crystal  system  theory  remark  result
Al(CH3)2Cl2_ads → Al(CH3)2Cl_ads + Cl_ads on aluminum-terminated Al3Ti(110)  -  rev-vdW-DF2  this method missed its lab check; the saddle is mainly another motion than the bond's breaking  transition-state energy relative to the adsorbed reactant 0.47 eV
aqueous cleavage of the Sn-O bond of Sn(OH)3-OZn(OH)(H2O)2 (a cluster model of an oxide of In, Ga, Zn or Sn, such as IGZO or ITO) by F⁻  explicit solvation by 3 further H2O, 1 mol dm⁻³ etchant, mechanism in which the metal first coordinates the new ligand  r²SCAN-D4/SMD//B3LYP-D4  this method missed its lab check; the metal has fewer neighbors than in many solids, so may react far more easily than its film; the metal may hold too few waters; ωB97M-V's barriers on metals are below measured ones; forms with a further bridge, which can be much lower, were left out  Gibbs free energy of activation ΔG‡ at 25 °C for the greatest climb from the reactants or any previously reached minimum 56.0 kJ/mol; log10 of the Eyring rate constant per bond (s⁻¹) at 25 °C and 1 M etchant 3.0